r2SCAN meta-GGA run on ordered W₀.₅Mo₀.₅SiC₂ in P3m1 finished: computed E_g = 0.00 eV
r2SCAN meta-GGA run on ordered Hf₀.₅Ti₀.₅Ni, (11-20)-oriented slab, film thickness ~8 Å, plane indexed on the ordered lattice, Co replacing the outermost Ni atoms finished: computed E_g = 0.00 eV
HSE06+D3 run on ZrSnSSe₃ in Pm, two-dimensional (2D) nanosheet, N = 2 layers finished: computed E_g = 1.35 eV
HSE06 hybrid DFT run on (10-10) Ge₂Si surface in P-3m1, 10.3 Å layer with hydrogen surface passivation finished: computed E_g = 1.67 eV
vdW-DF3-opt2 run on AuCu₂Al₃ in P4/mmm finished: computed E_g = 0.00 eV
HSE06 hybrid DFT run on PdNi2Sn4 in P-1 finished: computed E_g = 0.00 eV
DFT (PBEsol) run on La4Te2SeS in P2/m finished: computed E_g = 0.00 eV
DFT (PBEsol) run on Ba2SnTiO6 in Fm-3m finished: computed E_g = 2.98 eV